Computed values

## free-standing (110) slab of monoclinic (P21/c) HfO2 with 8 cation layers, at +1.5% biaxial strain, bare
HSE06 on r2SCAN+rVV10 geometries results
remark: not checked against measurements
specific surface energy (mean of both faces, relative to the equally strained crystal): 1.47 J/m²
total energy minus that of the strain-free bulk P21/c structure: 457.5 meV per cation
E_bulk(parent crystal, same strain) − E_bulk(monoclinic P21/c, unstrained): 11.4 meV per cation
absolute value of the vacuum-level discontinuity across the film: 0.00 eV

## free-standing (010) slab of monoclinic (P21/c) Hf0.5Zr0.5O2 with 6 cation layers, Hf and Zr in alternate planes, at -3% biaxial strain, bare
r2SCAN on r2SCAN+rVV10 geometries results
remark: not checked against measurements
specific surface energy (mean of both faces, relative to the equally strained crystal): 1.48 J/m²
total energy minus that of the strain-free bulk P21/c structure: 450.4 meV per cation
E_bulk(parent crystal, same strain) − E_bulk(monoclinic P21/c, unstrained): 67.0 meV per cation
absolute value of the vacuum-level discontinuity across the film: 0.04 eV